{"formula": "C_O+H near the a-SiO2/a-InGaZnO4 interface (model 2)", "case": "in the amorphous InGaZnO4, 3.4 Å away from interface 2", "xc": "HSE06", "remark": "one site in one model; a metastable level; the glass itself may hold the carrier; includes a wider rearrangement of the stack; this method missed its lab check", "(+3/+2) charge transition level above the VBM of amorphous InGaZnO4 [eV]": 2.48, "(+2/+1) charge transition level above the VBM of amorphous InGaZnO4 [eV]": 2.04}
{"formula": "O interstitial near the amorphous Al2O3/amorphous InGaZnO4 interface", "case": "1.5 Å into the amorphous InGaZnO4 from interface 2, bonded to 1 In + 2 O at charge +2, bonded to 1 Al + 1 Ga + 1 In + 1 Zn at charge -2", "xc": "TASK", "remark": "one site in one model; a metastable level in HSE06; the glass itself may hold the carrier; the same calculation in HSE06 missed its lab check", "(+1/0) charge transition level above the VBM of amorphous InGaZnO4 [eV]": 0.57}
{"formula": "Ga_Hf point defect close to the interface of amorphous HfO2 on amorphous InGaZnO4", "case": "a-HfO2 side, 1.7 Å from interface 2, site with 6 O nearest neighbors", "xc": "HISS", "remark": "one site in one model; a metastable level in HSE06; involves a charge at which the stack's own anions bond to each other; the same calculation in HSE06 missed its lab check", "(+1/0) charge transition level above the VBM of amorphous InGaZnO4 [eV]": 2.76}